Simulation summary

compound	case	method	remark	result
bare θ-TaN(0001), ending in Ta	Cl atom (in Cl2Mo; bonded to Mo) of reacted MoCl5 (split into Cl2Mo (on Ta) and 3 × Cl (on Ta)), adsorbed at an areal density of 1.12/nm²	r2SCAN+rVV10	the surface is metastable, as it has a lower form; other products may be lower	Cl–Mo bond length 2.31 Å; height z (z = 0 at the top heavy atom of the adsorbate-free surface) 4.0 Å
aminated m-HfO2(001) with 3.8 bridging NH2/nm² and 3.8 bridging OH/nm²	Cl atom (in ClMoO2; bonded to Mo) of the adsorbed product of the step N-H* + MoO2Cl2 → N-MoO2Cl* + HCl, adsorbed at an areal density of 0.95/nm²	r2SCAN+rVV10	the surface is metastable, as it has a lower form; the product may have lower forms	Cl–Mo bond length 2.31 Å; height z (z = 0 at the top heavy atom of the adsorbate-free surface) 2.3 Å
ZnO(10-10) (wurtzite, clean surface)	Cl atom (in ClMoO2; bonded to Mo, and to Zn of the surface) of reacted MoO2Cl2 (split into ClMoO2 (on O and Zn) and Cl (on Zn)), adsorbed at an areal density of 0.75/nm²	r2SCAN+rVV10	other products may be lower	Cl–Mo bond length 2.65 Å; Cl–Zn bond length to the surface 2.21 Å; height z (z = 0 at the top heavy atom of the adsorbate-free surface) 2.1 Å